First-principles data

compound & case & theory & remark & result \\
\hline
unmodified copper (100) & ordered monolayer of the carboxylic acid C12H24O2 (R-COOH → RCOO* + ½ H2, R = undecyl), 3.94 molecules/nm², 1 per cell & r²SCAN+rVV10 on rev-vdW-DF2 geometries & this kind of calculation missed its lab check; such changes were mostly too negative & ΔWF upon coating -0.89 eV \\
unfunctionalized TiN(100) & ordered monolayer of the phosphonic acid C10H6F17O3P (R-PO(OH)2 → RPO3* + H2, R = 1H,1H,2H,2H-perfluorodecyl), 3.74 molecules/nm², 2 per cell & BEEF-vdW on rev-vdW-DF2 geometries & this kind of calculation missed its lab check; such changes were mostly too negative & ΔWF upon coating 2.93 eV \\
bare (101) surface of anatase TiO$_{2}$ & ordered monolayer of the amine C6H7N (R-NH2 → RNH2*, R = phenyl), 2.58 molecules/nm², 1 per cell & r²SCAN+rVV10 on rev-vdW-DF2 geometries & this kind of calculation missed its lab check; such changes were mostly too negative & work function change upon coating (vacuum level shift, no band bending) -1.50 eV \\
bare (001)-oriented monoclinic HfO$_{2}$ surface & ordered monolayer of the amine C12H27N (R-NH2 → RNH2*, R = dodecyl), 2.53 molecules/nm², 2 per cell & r²SCAN+rVV10 on rev-vdW-DF2 geometries & this kind of calculation missed its lab check; such changes were mostly too negative; includes a rearrangement of the surface & work function change upon coating (vacuum level shift, no band bending) -1.63 eV \\
bare Co(0001) & ordered monolayer of the phosphonic acid C11H23O3P (R-PO(OH)2 → RPO3H* + ½ H2, R = undec-10-enyl), 3.17 molecules per nm², 1 per cell & optB88-vdW on rev-vdW-DF2 geometries & this kind of calculation missed its lab check; such changes were mostly too negative; noisy by about 0.05 eV & ΔWF upon coating -0.90 eV \\
bare Mo(110) & ordered monolayer of the thiol C4H10S (R-SH → RS* + ½ H2, R = butyl), 4.77 molecules per nm², 1 per cell & BEEF-vdW on rev-vdW-DF2 geometries & this kind of calculation missed its lab check; such changes were mostly too negative & ΔWF upon coating -2.08 eV \\
clean α-Al$_{2}$O$_{3}$(0001) surface & ordered monolayer of the phosphonic acid C11H25O3P (R-PO(OH)2 → RPO3H* + H*, R = undecyl, H* on a surface anion), 3.41 molecules/nm², 2 per cell & optB88-vdW on rev-vdW-DF2 geometries & this kind of calculation missed its lab check; such changes were mostly too negative; protons moved, so the layer isn't quite the equation's product; includes a rearrangement of the surface & work function change upon coating (vacuum level shift, no band bending) 0.06 eV \\
bare ($\bar{1}$11)-oriented monoclinic ZrO$_{2}$ surface & ordered monolayer of the sulfonic acid C18H38O3S (R-SO3H → RSO3* + H*, R = octadecyl, H* on a surface anion), 4.51 molecules/nm², 2 per cell & r²SCAN+rVV10 on rev-vdW-DF2 geometries & this kind of calculation missed its lab check; such changes were mostly too negative & work function change upon coating (vacuum level shift, no band bending) -0.31 eV \\
unfunctionalized Cu$_{2}$O(111) & ordered monolayer of the amine C8H19N (R-NH2 → RNH2*, R = octyl), 4.84 molecules/nm², 3 per cell & r²SCAN+rVV10 on rev-vdW-DF2 geometries & this kind of calculation missed its lab check; such changes were mostly too negative; a non-stoichiometric surface may be more stable; not every molecule is bonded to the surface; includes a rearrangement of the surface & work function change upon coating (vacuum level shift, no band bending) -2.58 eV \\
unmodified ruthenium (0001) & ordered monolayer of the phosphonic acid C11H25O3P (R-PO(OH)2 → RPO3H* + ½ H2, R = undecyl), 3.17 molecules/nm², 1 per cell & rev-vdW-DF2 & this kind of calculation missed its lab check; such changes were mostly too negative & ΔWF upon coating -2.26 eV \\
unmodified tungsten (110) & ordered monolayer of the alcohol C8H18O (R-OH → RO* + ½ H2, R = octyl), 4.04 molecules/nm², 2 per cell & r²SCAN+rVV10 on rev-vdW-DF2 geometries & this kind of calculation missed its lab check; such changes were mostly too negative & ΔWF upon coating -2.33 eV \\